Computed values

Ba2 P1 Pt8 [Amm2, orthorhombic] was studied in DFT-r2SCAN, where its colour CIELAB (L*) equals 80, its colour CIELAB (a*) equals 0.00, its colour CIELAB (b*) equals 4 and its colour CIELAB (C*) equals 4.
Au2 Ge2 La1 [P4/nmm, tetragonal] was studied in DFT-r2SCAN, where its colour CIELAB (L*) equals 79, its colour CIELAB (a*) equals -1, its colour CIELAB (b*) equals 1 and its colour CIELAB (C*) equals 1.
Y2HfPt2 [P4/mbm] was studied in DFT-r2SCAN, where its colour CIELAB (L*) equals 79, its colour CIELAB (a*) equals -2, its colour CIELAB (b*) equals 5 and its colour CIELAB (C*) equals 6.
Within DFT-r2SCAN, TaCrP [P4/nmm] is found to have a colour CIELAB (L*) of 81, a colour CIELAB (a*) of -3, a colour CIELAB (b*) of -1 and a colour CIELAB (C*) of 3.
Li1 Mg5 Sc2 [I4/mmm, tetragonal] was studied in DFT-r2SCAN, where its colour CIELAB (L*) equals 80, its colour CIELAB (a*) equals 4, its colour CIELAB (b*) equals -4 and its colour CIELAB (C*) equals 6.
Within DFT-r2SCAN, La3MgC4 [C2/m] is found to have a colour CIELAB (L*) of 72, a colour CIELAB (a*) of -2, a colour CIELAB (b*) of 3 and a colour CIELAB (C*) of 4.
Within DFT-r2SCAN, Ru4 Ta1 Zr3 [R-3m, rhombohedral] is found to have a colour CIELAB (L*) of 76, a colour CIELAB (a*) of 1, a colour CIELAB (b*) of 0.00 and a colour CIELAB (C*) of 1.
Ag3 Al2 Zn2 [P-1, triclinic] was studied in DFT-r2SCAN, where its colour CIELAB (L*) equals 90, its colour CIELAB (a*) equals -1, its colour CIELAB (b*) equals 0.00 and its colour CIELAB (C*) equals 1.